1. Sc3Ir2Ga3 in P31m, Lu substituting for Sc, 1 in 9: vdW-DF-C09 density of states within about 0.4 eV of the Fermi energy 0.603 states/eV per atom